crystal; symmetry; system; method; remark; result
ordered PbS0.4Se0.6; I4/mmm; +3% (001) biaxial strain; mBEEF; -; cell volume per atom 30 Å³/atom
TiPdAg2; Pmmn; -; MACE-MPA-0 (machine-learned potential); -; lowest zone-center optical phonon frequency (negative if imaginary) 63.81 cm-1
RhYLiP; F-43m; -; PET-MAD-S 1.6 (machine-learned potential); -; E_f -0.8 eV per atom
MgBaC2O6; R-3; -; DFT-PBEsol; without LO-TO splitting; highest optical phonon frequency at Γ 1439 cm-1
ordered LiMg0.5Zn0.5N; R3m; -; DFT (LDA); -; E_f -0.9 eV per atom
La2Sc; I4/mmm; -; DFT-PBEsol; -; E_f 0.1 eV per atom
FeInCl6; P-1; -; DFT-r2SCAN; -; CBM effective mass 2.45 m0
SnZnTe2; R-3m; -; DFT-HSE06; -; E_f -0.3 eV per atom